formula  symmetry  system  functional  result
tetragonal Tl₄GeO₄  I4̄  -  DFT-r2SCAN  calculated band gap 2.41 eV
trigonal Lu₃Br₈  P3̄m1  wavelength: 633, thickness: 10  r2SCAN+rVV10, from the optical spectrum  Drude plasma frequency 1.82 eV
tetragonal BaAuPb₃  P4/nmm  -  DFT-r2SCAN  formation energy per atom -0.45 eV per atom
hexagonal LiI  P6₃mc  -  DD-RSH-CAM with spin-orbit coupling  offset of the lowest direct gap above the band gap calculated with DD-RSH-CAM 0.00 eV
LiBa4N2F3  C2/m  -  DFT-r2SCAN  mean atomic volume 21.8 Å³ per atom
orthorhombic NaBaFeH₇  Pmn2₁  -  DFT-PBEsol  total magnetic moment per atom 0.00 μ_B/atom
hexagonal Zr₃Sn  P6₃/mmc  -  DFT-r2SCAN  calculated density 7.30 g/cm3; energy relative to the most stable decomposition products 37 meV/atom; cohesion energy 5.47 eV per atom; DOS at EF 0.80 per eV per atom
monoclinic NaCaTi₂SiO₆(PO₄)  C2  -  DFT-r2SCAN  high-frequency dielectric constant 3.98; wavenumber of the lowest optical phonon at the Γ point 43 1/cm; ω_max(Γ) with LO–TO splitting 1107 1/cm; mean infrared-active phonon frequency 44 1/cm